Computed values

When Ba₂AgAuTe₂F₂ in P4̄m2 is calculated with HLE16, the CBM effective mass is 0.45 m₀.